[PBEsol+DMFT] CoCu5 (space group C2/m): long-time d-shell moment in the paramagnet (maximum over sites) = 1.053 μ_B, max. instantaneous d moment = 1.610 μ_B, effective mass enhancement = 2.658
[PBEsol+DMFT] trimanganese silicide (space group Pm3̄n), external pressure of 2 GPa: long-time d-shell moment in the paramagnet (maximum over sites) = 0.706 μ_B, max. instantaneous d moment = 2.057 μ_B, effective mass enhancement = 1.806
[PBEsol+DMFT] Fe₂CoNiB₄ (space group Amm2), biaxially strained by +0.5% in the (010) plane: long-time d-shell moment in the paramagnet (maximum over sites) = 0.541 μ_B, max. instantaneous d moment = 1.767 μ_B, effective mass enhancement = 1.915
[PBEsol+DMFT] Li2GaMnSe4 (space group P2/m), on the lattice of Li2ScMnSe4: long-time d-shell moment in the paramagnet (maximum over sites) = 4.042 μ_B, max. instantaneous d moment = 4.152 μ_B
[PBEsol+DMFT] Co3Si (space group P63/mmc), +3% uniaxial strain along [1-100]: long-time d-shell moment in the paramagnet (maximum over sites) = 0.306 μ_B, max. instantaneous d moment = 1.445 μ_B, effective mass enhancement = 1.567
[PBEsol+DMFT] Rh5Ni (space group P4/mmm): long-time d-shell moment in the paramagnet (maximum over sites) = 0.223 μ_B, max. instantaneous d moment = 1.323 μ_B, effective mass enhancement = 1.346
[PBEsol+DMFT] C₁₂H₁₂Br₂Cl₂CuN₂ (space group P1̄): long-time d-shell moment in the paramagnet (maximum over sites) = 0.207 μ_B, max. instantaneous d moment = 0.493 μ_B
[PBEsol+DMFT] CsScMnI6 (space group P312), +3% biaxial strain in the (0001) plane, other dimensions held: long-time d-shell moment in the paramagnet (maximum over sites) = 4.857 μ_B, max. instantaneous d moment = 4.872 μ_B
[PBEsol+DMFT] PdInF₆ (space group P1̄): long-time d-shell moment in the paramagnet (maximum over sites) = 0.892 μ_B, max. instantaneous d moment = 1.152 μ_B
[PBEsol+DMFT] Sr₂FeTaO₆ (space group P4/mmm): long-time d-shell moment in the paramagnet (maximum over sites) = 4.596 μ_B, max. instantaneous d moment = 4.637 μ_B
[PBEsol+DMFT] Re₃Pd₅ (space group Cmmm): long-time d-shell moment in the paramagnet (maximum over sites) = 0.035 μ_B, max. instantaneous d moment = 0.796 μ_B, effective mass enhancement = 1.025
[PBEsol+DMFT] Gd₂YMn₄Sn₄ (space group Immm) (remark: not the ground state): long-time d-shell moment in the paramagnet (maximum over sites) = 3.343 μ_B, max. instantaneous d moment = 3.525 μ_B
[PBEsol+DMFT] Fe₂LaO (space group Imma): long-time d-shell moment in the paramagnet (maximum over sites) = 1.353 μ_B, max. instantaneous d moment = 2.082 μ_B, effective mass enhancement = 2.924
[PBEsol+DMFT] TaMn₄PtC₂ (space group Immm): long-time d-shell moment in the paramagnet (maximum over sites) = 0.569 μ_B, max. instantaneous d moment = 2.030 μ_B, effective mass enhancement = 1.614
[PBEsol+DMFT] Li₃NbS₂Se₂ (space group Cmm2), biaxially strained by -1.6% in the (100) plane: long-time d-shell moment in the paramagnet (maximum over sites) = 0.044 μ_B, max. instantaneous d moment = 1.662 μ_B
[PBEsol+DMFT] BiTiO₃ (space group P6₃/mmc): long-time d-shell moment in the paramagnet (maximum over sites) = 0.461 μ_B, max. instantaneous d moment = 1.328 μ_B, effective mass enhancement = 1.745
[PBEsol+DMFT] NaRuO₃ (space group R3̄c) (remark: not the ground state): long-time d-shell moment in the paramagnet (maximum over sites) = 1.104 μ_B, max. instantaneous d moment = 1.947 μ_B, effective mass enhancement = 2.293
[PBEsol+DMFT] Pd₄Cd₃ (space group R3̄), with the lattice vectors of Pd₄In₃: long-time d-shell moment in the paramagnet (maximum over sites) = 0.012 μ_B, max. instantaneous d moment = 0.497 μ_B, effective mass enhancement = 1.001
[PBEsol+DMFT] TiSn₂S₄Se₂ (space group C2/m): long-time d-shell moment in the paramagnet (maximum over sites) = 0.043 μ_B, max. instantaneous d moment = 1.413 μ_B
[PBEsol+DMFT] V₂Cu₃Pd₃ (space group Fmmm): long-time d-shell moment in the paramagnet (maximum over sites) = 2.728 μ_B, max. instantaneous d moment = 3.039 μ_B
[PBEsol+DMFT] HfMo3C2N2 (space group R-3m): long-time d-shell moment in the paramagnet (maximum over sites) = 0.285 μ_B, max. instantaneous d moment = 1.750 μ_B, effective mass enhancement = 1.190
[PBEsol+DMFT] niobium(IV) sulfide (space group P6̄m2): long-time d-shell moment in the paramagnet (maximum over sites) = 0.237 μ_B, max. instantaneous d moment = 1.689 μ_B, effective mass enhancement = 1.160
[PBEsol+DMFT] TiCr₂Pt₉ (space group P4/mmm): long-time d-shell moment in the paramagnet (maximum over sites) = 3.656 μ_B, max. instantaneous d moment = 3.872 μ_B
[PBEsol+DMFT] TaNb2Cr2N5 (space group Imm2): long-time d-shell moment in the paramagnet (maximum over sites) = 2.392 μ_B, max. instantaneous d moment = 2.789 μ_B